First-principles data

| Compound | Case | Functional | Remark | Result |
|---|---|---|---|---|
| the reaction Mo(CH2CHCH2)Cp(CO)2* → Mo(CH2CHCH2)Cp(CO)* + CO* on Mo(321) precovered with 1.8 (Cp) per nm² | 1.67 nm² cell | harmonic transition-state theory on r2SCAN+rVV10//rev-vdW-DF2 | the same calculation in rev-vdW-DF2 missed its lab check on clean surfaces' barriers; an adsorbate's ring lies on the surface, and has nearly left its metal; it may split as it lands; may be too fast, as any rise to the separated fragments isn't counted | log10 of the forward rate constant in s⁻¹ at 200 °C 8.2; log10 of the forward rate constant in s⁻¹ at 300 °C 9.1; log10 of the forward rate constant in s⁻¹ at 400 °C 9.8 |
| reaction Ni(CH3N(CH3)CH2CHN(CH3)CH3)Cl2* → NiCl2* + CH3N(CH3)CH2CHN(CH3)CH3* on Ni-terminated δ-Ni2Si(100) (axes b < a < c) | - | harmonic transition-state theory on rev-vdW-DF2 | this method missed its lab check on barriers | log10 of the forward rate constant in s⁻¹ at 200 °C 11.9; log10 of the forward rate constant in s⁻¹ at 300 °C 12.1; log10 of the forward rate constant in s⁻¹ at 400 °C 12.2; log10 kb (s⁻¹ per site, unit coverages) at 300 °C 8.4 |
| the reaction COOH* → CO* + OH* on Hf/N-terminated HfN(100) | - | harmonic transition-state theory on RPBE//rev-vdW-DF2 | - | log10 of the forward rate constant in s⁻¹ at 200 °C 7.3; log10 of the forward rate constant in s⁻¹ at 300 °C 8.2; log10 of the forward rate constant in s⁻¹ at 400 °C 8.9; log10 kb (s⁻¹ per site, unit coverages) at 300 °C -1.5 |
| reaction Ru(Me-amd)2(CO)2* → Ru(Me-amd)2(CO)* + CO* on Ru(10-15) precovered with 11.8 H per nm² | 1.69 nm² cell, Me-amd: N,N'-dimethylacetamidinate | harmonic transition-state theory on optB88-vdW//rev-vdW-DF2 | the same calculation in rev-vdW-DF2 missed its lab check on clean surfaces' barriers; an adsorbed state may be short-lived; DFT didn't follow the whole path; may be too fast, as any rise to the separated fragments isn't counted | log10 of the forward rate constant in s⁻¹ at 200 °C 8.3; log10 of the forward rate constant in s⁻¹ at 300 °C 9.2; log10 of the forward rate constant in s⁻¹ at 400 °C 9.7 |
| reaction Rh(hfac)(CO)2* + O* → Rh(CO)2* + CF3C(O)2CHC(CF3)O* on Rh(100) | hfac: hexafluoroacetylacetonate | harmonic transition-state theory on RPBE//rev-vdW-DF2 | only an estimate, as no saddle converged | log10 of the forward rate constant in s⁻¹ at 200 °C, per site at unit coverages 3.4; log10 of the forward rate constant in s⁻¹ at 300 °C, per site at unit coverages 5.1; log10 of the forward rate constant in s⁻¹ at 400 °C, per site at unit coverages 6.3; log10 kb (s⁻¹ per site, unit coverages) at 300 °C 10.1 |
| the reaction IrCp(CO)2* → Ir(CO)2* + (Cp)* on Ir(111) precovered with 1.9 (Cp) per nm² | 1.61 nm² cell | harmonic transition-state theory on r2SCAN+rVV10//rev-vdW-DF2 | the same calculation in rev-vdW-DF2 missed its lab check on clean surfaces' barriers; an adsorbate's ring lies on the surface, and has nearly left its metal; the layer has a lower arrangement that the search missed; may be too fast, as any rise to the separated fragments isn't counted | log10 of the forward rate constant in s⁻¹ at 200 °C 7.0; log10 of the forward rate constant in s⁻¹ at 300 °C 8.2; log10 of the forward rate constant in s⁻¹ at 400 °C 9.1 |
| elementary step SiH3Cl* → SiH3* + Cl* on CoSi2(111) (Si termination) with N,N'-diisopropylacetamidinate pre-adsorbed at 1.3 per nm² | 1.49 nm² cell, iPr-amd: N,N'-diisopropylacetamidinate | harmonic transition-state theory on r2SCAN+rVV10//rev-vdW-DF2 | the same calculation in rev-vdW-DF2 missed its lab check on clean surfaces' barriers | log10 of the forward rate constant in s⁻¹ at 200 °C 3.9; log10 of the forward rate constant in s⁻¹ at 300 °C 5.3; log10 of the forward rate constant in s⁻¹ at 400 °C 6.3; log10 kb (s⁻¹ per site, unit coverages) at 300 °C -2.4; log10 of the probability of reaction per impinging gas molecule at 300 °C, provided the layer does not block it -7.1 |
| CH3C(CH2)NC(CH2)NC(CH3)CH3* → CH3C(CH2)NC(CH2)NC(CH2)CH3* + H* step on a η2-CuAl(001) slab with Al/Cu termination, Miller indices referred to axes b < c < a | - | harmonic transition-state theory on r2SCAN+rVV10//rev-vdW-DF2 | the same calculation in rev-vdW-DF2 missed its lab check on barriers | log10 of the forward rate constant in s⁻¹ at 200 °C 3.0; log10 of the forward rate constant in s⁻¹ at 300 °C 4.9; log10 of the forward rate constant in s⁻¹ at 400 °C 6.2; log10 kb (s⁻¹ per site, unit coverages) at 300 °C 4.0 |
| cyclo[CH2CH2CH2CH2CHCH]* + * → cyclo[CH2CH2CH2CHCHCH]* + H* on Si-terminated MoSi2(10-11) of the hexagonal polymorph | - | harmonic transition-state theory on rev-vdW-DF2 | this method missed its lab check on barriers | log10 of the forward rate constant in s⁻¹ at 200 °C -0.6; log10 of the forward rate constant in s⁻¹ at 300 °C 1.8; log10 of the forward rate constant in s⁻¹ at 400 °C 3.5; log10 kb (s⁻¹ per site, unit coverages) at 300 °C 4.4; log10 of the reaction probability per incident gas molecule at 300 °C -4.4 |
| the reaction Al(CH3)3* → Al(CH3)2* + CH3* on Al-terminated RuAl(100) precovered with 3.1 (Cp) per nm² | 1.61 nm² cell | harmonic transition-state theory on RPBE//rev-vdW-DF2 | the barrier may be far too high, as the path may not begin at the reactant's lowest pose; the reactant is unbound in this method, so this means little | log10 of the forward rate constant in s⁻¹ at 200 °C -18.7; log10 of the forward rate constant in s⁻¹ at 300 °C -13.8; log10 of the forward rate constant in s⁻¹ at 400 °C -10.2 |
| the reaction CH3CC* → CH2CC* + H* on Al-terminated NiAl(100) | - | harmonic transition-state theory on rev-vdW-DF2 | this method missed its lab check on barriers | log10 of the forward rate constant in s⁻¹ at 200 °C 1.1; log10 of the forward rate constant in s⁻¹ at 300 °C 3.1; log10 of the forward rate constant in s⁻¹ at 400 °C 4.5; log10 kb (s⁻¹ per site, unit coverages) at 300 °C 0.3 |
| CuCl* → Cu* + Cl* on θ-CuAl2(001) (Al-terminated) with 5.5 Cu/nm² preadsorbed | 1.46 nm² cell | harmonic transition-state theory on r2SCAN+rVV10//rev-vdW-DF2 | the same calculation in rev-vdW-DF2 missed its lab check on clean surfaces' barriers; an adsorbed state may be short-lived; the layer has a lower arrangement that the search missed; the surface itself rearranges; the layer rearranges into a lower form than its reference; a lower path, on which other bonds change too, may exist | log10 of the forward rate constant in s⁻¹ at 200 °C 9.1; log10 of the forward rate constant in s⁻¹ at 300 °C 9.7; log10 of the forward rate constant in s⁻¹ at 400 °C 10.1 |
| splitting of chemisorbed Al(CH3)2F into adsorbed Al(CH3)2 and a fluorine adatom on Al-terminated Ni2Al3(10-11) | - | harmonic transition-state theory on rev-vdW-DF2 | this method missed its lab check on barriers | log10 of the forward rate constant in s⁻¹ at 200 °C 7.8; log10 of the forward rate constant in s⁻¹ at 300 °C 8.8; log10 of the forward rate constant in s⁻¹ at 400 °C 9.4; log10 kb (s⁻¹ per site, unit coverages) at 300 °C 10.4; log10 of the reaction probability per incident gas molecule at 300 °C 0.0 |
| the reaction ZrI4* → ZrI3* + I* on Al-terminated D023-ZrAl3(110) | - | harmonic transition-state theory on rev-vdW-DF2 | this method missed its lab check on barriers | log10 of the forward rate constant in s⁻¹ at 200 °C 6.8; log10 of the forward rate constant in s⁻¹ at 300 °C 7.9; log10 of the forward rate constant in s⁻¹ at 400 °C 8.6; log10 kb (s⁻¹ per site, unit coverages) at 300 °C 7.8; log10 of the reaction probability per incident gas molecule at 300 °C 0.0 |